compound; case; functional; remark; result
reaction between H2O2 and Y(OH)2(OYCl2(H2O))(H2O) in water yielding YCl2(OOH)(H2O) and Y(OH)3(H2O); 1 M undissociated species in pure water, implicit solvent only; DLPNO-CCSD(T)/CBS//B3LYP-D4 plus ωB97M-V/SMD solvation; checked against only a few measurements; free-energy change ΔG from reactants to products at 25 °C 24.4 kJ mol⁻¹
the aqueous reaction HOCl + SiH2(SiH3)2 → HCl + SiH2(SiH3)(OSiH3); undissociated molecules at 1 mol/L in pure water, no explicit solvent; ωB97M-V/SMD//B3LYP-D4; checked against only a few measurements; "free-energy change ΔG from reactants to products at 25 °C -405.2 kJ mol⁻¹; reaction electronic energy -410.5 kJ mol⁻¹"
the aqueous reaction HF + Ge(OH)3(NH2) → NH3 + GeF(OH)3; undissociated molecules at 1 mol/L in pure water, no explicit solvent; ωB97M-V/C-PCM//B3LYP-D4; checked against only a few measurements; free-energy change ΔG from reactants to products at 25 °C -45.4 kJ mol⁻¹
aqueous reaction Si(NH2)3(N(CH3)2) + H3PO4 → CH3(NHCH3) + Si(NH2)3(OP(O)(OH)2); 1 M undissociated species in pure water, implicit solvent only; r2SCAN-D4/SMD//B3LYP-D4; checked against only a few measurements; free-energy change ΔG from reactants to products at 25 °C -109.5 kJ mol⁻¹
the aqueous reaction HCl + In(OH)2(SbH2)(H2O) → InCl(OH)2(H2O) + SbH3; undissociated molecules at 1 mol/L in pure water, no explicit solvent; ωB97M-V/SMD//B3LYP-D4; checked against only a few measurements; "free-energy change ΔG from reactants to products at 25 °C -35.5 kJ mol⁻¹; reaction electronic energy -30.0 kJ mol⁻¹"
reaction H3PO4 + W(O)2(OH)(OW(O)2(OH)) → W(O)2(OH)(OP(O)(OH)2) + W(O)2(OH)2 in aqueous solution; 1 M undissociated species in pure water, implicit solvent only; LC-ωPBE-D3(BJ)/SMD//B3LYP-D4; checked against only a few measurements; free-energy change ΔG from reactants to products at 25 °C 13.2 kJ mol⁻¹
aqueous reaction H2O + H8OSi4 (SMILES O[SiH]1[SiH2][SiH2][SiH2]1) → SiH(OH)2(SiH2SiH2SiH3); 1 M undissociated species in pure water, implicit solvent only; ωB97M-V/C-PCM//B3LYP-D4; checked against only a few measurements; free-energy change ΔG from reactants to products at 25 °C -130.6 kJ mol⁻¹
process H2O2 + Si(OH)(OSiH3)3 → H2O + Si(OOH)(OSiH3)3 in the aqueous phase; 1 M undissociated species in pure water, implicit solvent only; ωB97M-V/SMD//B3LYP-D4; checked against only a few measurements; "free-energy change ΔG from reactants to products at 25 °C 24.6 kJ mol⁻¹; reaction electronic energy 11.9 kJ mol⁻¹"
the aqueous reaction HOOCCOOH + Ga(OH)2(NHGa(OH)2(H2O))(H2O) → Ga(OH)2(OC(O)(C(O)(OH)))(H2O) + Ga(OH)2(NH2)(H2O); undissociated molecules at 1 mol/L in pure water, no explicit solvent; r2SCAN-D4/SMD//B3LYP-D4; checked against only a few measurements; free-energy change ΔG from reactants to products at 25 °C -34.7 kJ mol⁻¹
process H2O + Ge(GeH3)3(SiH2OH) → SiH2(OH)2 + GeH(GeH3)3 in the aqueous phase; 1 M undissociated species in pure water, implicit solvent only; r2SCAN-D4/SMD//B3LYP-D4; checked against only a few measurements; free-energy change ΔG from reactants to products at 25 °C -84.4 kJ mol⁻¹
aqueous HF + Si(OH)3(OSi(OSiH3)3) reaction that gives SiF(OH)3 + Si(OH)(OSiH3)3; 1 M undissociated species in pure water, implicit solvent only; r2SCAN-D4/SMD//B3LYP-D4; "checked against only a few measurements; the continuum hydrates HF too weakly"; free-energy change ΔG from reactants to products at 25 °C -32.6 kJ mol⁻¹
the aqueous reaction CH3C(O)OOH + SiH4 → CH3COOH + SiH3(OH); undissociated molecules at 1 mol/L in pure water, no explicit solvent; PBE0-D3(BJ)/SMD//B3LYP-D4; checked against only a few measurements; free-energy change ΔG from reactants to products at 25 °C -407.2 kJ mol⁻¹
the aqueous reaction HF + H4O6Si2 (SMILES O[Si]1(O)O[Si](O)(O)O1) → Si(OH)3(OSiF(OH)2); undissociated molecules at 1 mol/L in pure water, no explicit solvent; PBE0-D3(BJ)/SMD//B3LYP-D4; "checked against only a few measurements; the continuum hydrates HF too weakly"; free-energy change ΔG from reactants to products at 25 °C -108.5 kJ mol⁻¹
process H2O + Si(OH)2(NHSiH3)2 → SiH3(NH2) + Si(OH)3(NHSiH3) in the aqueous phase; 1 M undissociated species in pure water, implicit solvent only; DLPNO-CCSD(T)/CBS//B3LYP-D4 plus ωB97M-V/SMD solvation; checked against only a few measurements; free-energy change ΔG from reactants to products at 25 °C -35.3 kJ mol⁻¹
aqueous HF + Si(OH)3(OAl(OH)2(H2O)) reaction that gives SiF(OH)3 + Al(OH)3(H2O); 1 M undissociated species in pure water, implicit solvent only; ωB97M-V/SMD//B3LYP-D4; "checked against only a few measurements; the continuum hydrates HF too weakly"; "free-energy change ΔG from reactants to products at 25 °C -18.2 kJ mol⁻¹; reaction electronic energy 1.9 kJ mol⁻¹"
the aqueous reaction HF + H6N2O2Si2 (SMILES O[Si]1(O)N[SiH2]N1) → SiF(OH)2(NHSiH2NH2); undissociated molecules at 1 mol/L in pure water, no explicit solvent; ωB97M-V/C-PCM//B3LYP-D4; checked against only a few measurements; free-energy change ΔG from reactants to products at 25 °C -127.4 kJ mol⁻¹
aqueous reaction CH3C(O)OOH + H15FOSi10 (SMILES O[Si]1(F)[SiH]2[SiH2][SiH]3[SiH2][SiH]([SiH2]2)[SiH2][SiH]1[SiH2]3) → CH3COOH + H15FO2Si10 (SMILES O[Si]1(F)O[SiH]2[SiH2][SiH]3[SiH2][SiH]([SiH2]2)[SiH2][SiH]1[SiH2]3); 1 M undissociated species in pure water, implicit solvent only; r2SCAN-D4/SMD//B3LYP-D4; checked against only a few measurements; free-energy change ΔG from reactants to products at 25 °C -502.1 kJ mol⁻¹
reaction Si(OH)3(NH2) + H3PO4 → NH3 + Si(OH)3(OP(O)(OH)2) in water; 1 M undissociated species in pure water, implicit solvent only; ωB97M-V/SMD//B3LYP-D4; checked against only a few measurements; "free-energy change ΔG from reactants to products at 25 °C -37.0 kJ mol⁻¹; reaction electronic energy -47.6 kJ mol⁻¹"
aqueous reaction HF + H8Si4 (SMILES [SiH2]1[SiH2][SiH2][SiH2]1) → SiH2F(SiH2SiH2SiH3); 1 M undissociated species in pure water, implicit solvent only; DLPNO-CCSD(T)/CBS//B3LYP-D4 plus ωB97M-V/SMD solvation; "checked against only a few measurements; the continuum hydrates HF too weakly"; free-energy change ΔG from reactants to products at 25 °C -122.6 kJ mol⁻¹
process SiF2(OSiH3)2 + H2O2 → SiF2(OOH)(OSiH3) + SiH3(OH) in the aqueous phase; 1 M undissociated species in pure water, implicit solvent only; LC-ωPBE-D3(BJ)/SMD//B3LYP-D4; checked against only a few measurements; free-energy change ΔG from reactants to products at 25 °C 47.5 kJ mol⁻¹
reaction between HF and In(OH)2(NHIn(OH)2(H2O))(H2O) in water yielding In(OH)2(NH2)(H2O) and InF(OH)2(H2O); 1 M undissociated species in pure water, implicit solvent only; ωB97M-V/C-PCM//B3LYP-D4; checked against only a few measurements; free-energy change ΔG from reactants to products at 25 °C -39.7 kJ mol⁻¹
aqueous reaction HOOCCOOH + Zn(OH)(OGa(OH)2(H2O))(H2O)2 → Zn(OH)(OC(O)(C(O)(OH)))(H2O)2 + Ga(OH)3(H2O); 1 M undissociated species in pure water, implicit solvent only; ωB97M-V/SMD//B3LYP-D4; checked against only a few measurements; "free-energy change ΔG from reactants to products at 25 °C -6.5 kJ mol⁻¹; reaction electronic energy 8.4 kJ mol⁻¹"
step [Al(OH)3(NH2)]⁻ + HCl → [AlCl(OH)3]⁻ + NH3 in aqueous medium; 1 M undissociated species in pure water, implicit solvent only; r2SCAN-D4/SMD//B3LYP-D4; checked against only a few measurements; free-energy change ΔG from reactants to products at 25 °C -128.2 kJ mol⁻¹
process H2O2 + Ge(OH)3(SGeH3) → Ge(OH)3(OOH) + SH(GeH3) in the aqueous phase; 1 M undissociated species in pure water, implicit solvent only; LC-ωPBE-D3(BJ)/SMD//B3LYP-D4; checked against only a few measurements; free-energy change ΔG from reactants to products at 25 °C 27.5 kJ mol⁻¹